Within r2SCAN, monoclinic Mg<sub>3</sub>Zn<sub>3</sub>S<sub>5</sub>Se (010) in Cm (11.8 Å film) is found to have a VBM depth below vacuum of 6.33 eV.
Within vdW-DF, triclinic La<sub>3</sub>Ag<sub>3</sub>In (010) in P-1 (11.2 Å film) is found to have a density of states N(E) averaged over approximately E<sub>F</sub> ± 0.2 eV of 1.164 states/eV per atom.
monoclinic V<sub>5</sub>Pd (100) in C2/m (17.7 Å film) was studied in r²SCAN+D3(BJ) (remark: doubtful: it includes the strain energy of another functional's geometry), where its specific surface energy equals 3.70 J m⁻².
monoclinic Ti<sub>2</sub>V<sub>2</sub>C<sub>3</sub> (010) in C2/m (6.0 Å film) was studied in PBEsol, where its net spin moment equals 0.16 Bohr magnetons per atom.
Within HSE06, a neutral H<sub>i</sub> center in trigonal Y<sub>3</sub>AgIn<sub>5</sub> in P31m (27-atom cell, from the pure elements) (remark: doubtful: it includes the strain energy of another functional's geometry) is found to have an energy of formation of 0.03 eV.
Within r²SCAN+rVV10+SOC, tetragonal Ta<sub>4</sub>Rh<sub>5</sub>In (110) in P4/mmm (6.1 Å film) (remark: doubtful: it includes the strain energy of another functional's geometry) is found to have a specific surface energy of 2.73 J m⁻².
orthorhombic NbWNi<sub>2</sub>Ge<sub>2</sub> in Pmn2<sub>1</sub> was studied in r2SCAN, where its density of states N(E) averaged over approximately E<sub>F</sub> ± 0.4 eV equals 0.475 states/eV per atom and its NbNiGe–WNiGe mixing energy (Pnma endmembers as reference) equals -12.00 meV/atom.
Within PBEsol, a neutral Y<sub>i</sub> center in rhombohedral Y<sub>8</sub>SiSe<sub>3</sub>S<sub>4</sub> in R-3m (32-atom cell, from the pure elements) is found to have an energy of formation of 5.53 eV.